Crystal; Symmetry; Functional; Remark; Result
RuRh5; P4/mmm; r²SCAN; metallic, and in good metals electrons carry most of the heat; "electronic part of the thermal conductivity at 300 K derived from the electrical resistivity via the W–F law 94 W/(m·K); K/μ 1.67; compressional wave velocity 6.49 km s⁻¹; transverse acoustic velocity 3.75 km s⁻¹; Debye-averaged speed of sound 4.16 km s⁻¹; Debye temperature TD 518 K; theoretical minimum κL 1.4 W/(m·K)"
CaYPd4In2; P-6m2; r²SCAN; metallic, and in good metals electrons carry most of the heat; "electronic part of the thermal conductivity at 300 K derived from the electrical resistivity via the W–F law 54 W/(m·K); K/μ 2.69; compressional wave velocity 4.04 km s⁻¹; transverse acoustic velocity 2.02 km s⁻¹; Debye-averaged speed of sound 2.26 km s⁻¹; Debye temperature TD 246 K; theoretical minimum κL 0.60 W/(m·K)"
TiNbB4; Immm; r²SCAN; metallic, and in good metals electrons carry most of the heat; "electronic part of the thermal conductivity at 300 K derived from the electrical resistivity via the W–F law 120 W/(m·K); K/μ 1.13; compressional wave velocity 10.3 km s⁻¹; transverse acoustic velocity 6.56 km s⁻¹; Debye-averaged speed of sound 7.21 km s⁻¹; Debye temperature TD 1037 K; theoretical minimum κL 3.0 W/(m·K)"
niobium digermanide; Fddd; r²SCAN; metallic, and in good metals electrons carry most of the heat; "electronic part of the thermal conductivity at 300 K derived from the electrical resistivity via the W–F law 17 W/(m·K); K/μ 1.50; compressional wave velocity 5.88 km s⁻¹; transverse acoustic velocity 3.49 km s⁻¹; Debye-averaged speed of sound 3.87 km s⁻¹; Debye temperature TD 454 K; theoretical minimum κL 1.1 W/(m·K)"
Ru1 Ta5; P4/mmm; r²SCAN; metallic, and in good metals electrons carry most of the heat; "electronic part of the thermal conductivity at 300 K derived from the electrical resistivity via the W–F law 53 W/(m·K); K/μ 2.64; compressional wave velocity 4.58 km s⁻¹; transverse acoustic velocity 2.30 km s⁻¹; Debye-averaged speed of sound 2.58 km s⁻¹; Debye temperature TD 297 K; theoretical minimum κL 0.77 W/(m·K)"
MgNbPt2; P4/mmm; r²SCAN; metallic, and in good metals electrons carry most of the heat; "electronic part of the thermal conductivity at 300 K derived from the electrical resistivity via the W–F law 74 W/(m·K); K/μ 1.82; compressional wave velocity 4.79 km s⁻¹; transverse acoustic velocity 2.70 km s⁻¹; Debye-averaged speed of sound 3.00 km s⁻¹; Debye temperature TD 356 K; theoretical minimum κL 0.90 W/(m·K)"
Ga2 Pt3 Sr1; P6/mmm; r²SCAN; metallic, and in good metals electrons carry most of the heat; "electronic part of the thermal conductivity at 300 K derived from the electrical resistivity via the W–F law 70 W/(m·K); K/μ 2.03; compressional wave velocity 4.37 km s⁻¹; transverse acoustic velocity 2.38 km s⁻¹; Debye-averaged speed of sound 2.66 km s⁻¹; Debye temperature TD 300 K; theoretical minimum κL 0.73 W/(m·K)"
V1 W1; Pm-3m; r²SCAN; metallic, and in good metals electrons carry most of the heat; "electronic part of the thermal conductivity at 300 K derived from the electrical resistivity via the W–F law 92 W/(m·K); K/μ 4.30; compressional wave velocity 5.01 km s⁻¹; transverse acoustic velocity 2.11 km s⁻¹; Debye-averaged speed of sound 2.39 km s⁻¹; Debye temperature TD 292 K; theoretical minimum κL 0.87 W/(m·K)"
Co1 Ga2 Mn1; P4/mmm; r²SCAN; metallic, and in good metals electrons carry most of the heat; "PBEsol Wiedemann-Franz electronic thermal conductivity κel at 300 K 80 W/(m·K); K/μ 1.70; compressional wave velocity 5.03 km s⁻¹; transverse acoustic velocity 2.89 km s⁻¹; Debye-averaged speed of sound 3.21 km s⁻¹; Debye temperature TD 409 K; theoretical minimum κL 1.1 W/(m·K)"
Ag1 Au4 In1; C2/m; r²SCAN; metallic, and in good metals electrons carry most of the heat; "electronic part of the thermal conductivity at 300 K derived from the electrical resistivity via the W–F law 88 W/(m·K); K/μ 7.20; compressional wave velocity 3.13 km s⁻¹; transverse acoustic velocity 1.07 km s⁻¹; Debye-averaged speed of sound 1.22 km s⁻¹; Debye temperature TD 138 K; theoretical minimum κL 0.43 W/(m·K)"
HoZn; Pm-3m; r²SCAN; metallic, and in good metals electrons carry most of the heat; "electronic part of the thermal conductivity at 300 K derived from the electrical resistivity via the W–F law 16 W/(m·K); K/μ 1.86; compressional wave velocity 3.68 km s⁻¹; transverse acoustic velocity 2.06 km s⁻¹; Debye-averaged speed of sound 2.29 km s⁻¹; Debye temperature TD 244 K; theoretical minimum κL 0.55 W/(m·K)"
As2 Ba2 N1 Ru2; C2/m; r²SCAN; metallic, and in good metals electrons carry most of the heat; "electronic part of the thermal conductivity at 300 K derived from the electrical resistivity via the W–F law 8.9 W/(m·K); K/μ 1.93; compressional wave velocity 4.24 km s⁻¹; transverse acoustic velocity 2.35 km s⁻¹; Debye-averaged speed of sound 2.62 km s⁻¹; Debye temperature TD 279 K; theoretical minimum κL 0.64 W/(m·K)"
TaGaAl2; I4/mmm; r²SCAN; metallic, and in good metals electrons carry most of the heat; "electronic part of the thermal conductivity at 300 K derived from the electrical resistivity via the W–F law 34 W/(m·K); K/μ 1.31; compressional wave velocity 6.02 km s⁻¹; transverse acoustic velocity 3.70 km s⁻¹; Debye-averaged speed of sound 4.08 km s⁻¹; Debye temperature TD 486 K; theoretical minimum κL 1.2 W/(m·K)"
N1 Sc4 Se3; Cmmm; r²SCAN; metallic, and in good metals electrons carry most of the heat; "electronic part of the thermal conductivity at 300 K derived from the electrical resistivity via the W–F law 11 W/(m·K); K/μ 1.53; compressional wave velocity 6.22 km s⁻¹; transverse acoustic velocity 3.68 km s⁻¹; Debye-averaged speed of sound 4.08 km s⁻¹; Debye temperature TD 462 K; theoretical minimum κL 1.1 W/(m·K)"
In1 Pt1 Th1; P-62m; r²SCAN; metallic, and in good metals electrons carry most of the heat; "electron thermal conductivity at 300 K via the Wiedemann–Franz relation (PBEsol including spin–orbit interaction) 15 W/(m·K); K/μ 2.58; compressional wave velocity 3.81 km s⁻¹; transverse acoustic velocity 1.93 km s⁻¹; Debye-averaged speed of sound 2.16 km s⁻¹; Debye temperature TD 225 K; theoretical minimum κL 0.52 W/(m·K)"
Ga1 Ni2 Ta2; Cmmm; r²SCAN; metallic, and in good metals electrons carry most of the heat; "PBEsol Wiedemann-Franz electronic thermal conductivity κel at 300 K 31 W/(m·K); K/μ 2.72; compressional wave velocity 4.85 km s⁻¹; transverse acoustic velocity 2.41 km s⁻¹; Debye-averaged speed of sound 2.71 km s⁻¹; Debye temperature TD 334 K; theoretical minimum κL 0.92 W/(m·K)"